Crystal  System  Functional  Mean distance from H to 2 Cd neighbours (for the defect's H, 64-site cell, one k-point) [Å]  Mean distance from Cl to 2 Cd neighbours (for the defect's Cl, 64-site cell, one k-point) [Å]
zinc blende cadmium telluride  hydrogen-chlorine pair (H_{i}–Cl_{Te}), charge 0, Cs symmetry  HSE06 at r2SCAN's lattice  1.891  2.616